Computed values

formula & system & theory & remark & log10 of the uptake rate on W(110) over that on SiO2 (250 °C) \\
\hline
bare W(110) as against amorphous SiO2 with 4.1 × 10¹⁴ OH/cm² & initial uptake of Hf(NO3)4 after the inhibitor acetic acid (100 Pa; a layer with a one-molecule gap in each cell wherever it stays), precursor at 10 Pa & transition-state theory on r2SCAN+rVV10 (no better than guessing on published processes) & this method missed its lab check on sticking probabilities; first steps on ideal surfaces, not a film's selectivity; one patch of a glass that a learned potential made; the slab has a lower form; this approach missed its lab check on selectivity; uptake on W(110) is rough & 1.4 \\